First-principles data

Formula  Space group  Case  Theory  Remark  Result
MnAu5Cu  P4/mmm  neutral C interstitial, 28-atom cell, from the pure elements  MACE-MPA-0 (machine-learned potential)  -  defect formation energy 3.24 eV
martensitic NbCo₂Sn  -  neutral missing Sn atom (v_Sn) (14-fold site), 32 atoms per supercell, pure elements as reference  MACE-MPA-0 (machine-learned potential)  -  defect formation energy 2.28 eV
Bi₂Sb₄S₄Te₅  #8  free-standing 2D crystal, layer count 1  rVV10  -  mean electron mass 0.13 electron masses
Be₆CdHgS₈  #216  -  PBEsol+D3(BJ)  -  theoretical band gap 2.51 eV
TiTa₂NbC₄  #123  -  PBEsol  -  bulk modulus 321 GPa
Sn₂Se₃(0001) surface  #167  13.0 Å thick film  r2SCAN  -  electron affinity 4.66 eV
Cs₂SnCl₂I₂(100) surface  #139  5.5 Å thick film  PBEsol+D3  -  ionization potential 5.10 eV
AgGaO₂(010) surface  #33  14.2 Å thick film  HSE06  -  mean distance to the nearest neighbour 1.940 Å; distance between the film's outermost nuclei 13.19 Å; shortest distance between two atoms 1.750 Å
BaSrCdPBi(100) surface  #36  4.6 Å thick film  PBEsol  -  ionization potential 3.23 eV
fluorite-type PtSn2  Fm-3m  (110) surface, 9.1 Å film  r2SCAN  -  mean distance to the nearest neighbour 2.726 Å; distance between the film's outermost nuclei 7.015 Å; shortest distance between two atoms 2.644 Å
Zr2TiN  P63/mmc  -  PBEsol  -  bulk modulus 141 GPa
La2W3O12  C2/c  Ru substituting for W (4-fold site), 1 in 6  TM  doubtful: it includes the strain energy of another functional's geometry  substitution energy 6.03 eV
V4Ru4Ni5  I4/m  (100) surface, 13.8 Å film  PBEsol  -  work function 4.32 eV
SrGa₂Al₆  #123  Ge-on-Al substitution (Ge_Al) (site 2 of 3), site fraction 1/24  r2SCAN+rVV10  -  density of states within about 0.4 eV of the Fermi level 0.402 states/eV per atom
Zn₂SiO₄-II  -  Fe-on-Zn substitution (Fe_Zn), site fraction 1/12  HSE06  -  substitution energy 0.03 eV
LiZn₂GaO₄  #121  neutral Li-on-Zn antisite defect (Li_Zn), 32-atom simulation cell  PBEsol+D3(BJ)  doubtful  net spin moment of the cell 0.427 μB; largest spin moment on one atom 0.044 μB